ZnInGaO4 [R3m, no. 160], substitutional silver impurity at the gallium site; DD-RSH-CAM (remark: less sure for a partly filled d or f shell; the host's gap may be too wide); transition level above valence band (0/-1) 2.42 eV; transition level below conduction band (0/-1) 2.04 eV; transition level above valence band (-1/-2) 4.08 eV; transition level below conduction band (-1/-2) 0.39 eV
amorphous SiO2 bearing 4.1 OH groups per square nanometer, Si atom (in SiH2; bonded to 2 H, and to 2 O of the surface) of the adsorbed product of the step O-H* + O-SiH2I* → (O)2SiH2* + HI (earlier: SiH2I2 binds at O-H and loses I as HI), surface coverage 0.69 nm⁻²; r2SCAN ΔSCF on r2SCAN+rVV10 geometries (remark: its lab check passed, but had no case like this; one small patch, and a learned potential made the glass; the surface is metastable, as it has a lower form; the product may have lower forms); core-level Si 2p3/2 binding energy (from the vacuum level of the adsorbate-free surface, calibrated to one measured line) 108.22 eV; core-level Si 2p3/2 binding-energy shift (relative to the substrate's own line) -0.64 eV; initial-state part of the Si 2p3/2 shift (relative to the substrate's own line) -0.80 eV; final-state (screening) part of the Si 2p3/2 shift (relative to the substrate's own line) 0.16 eV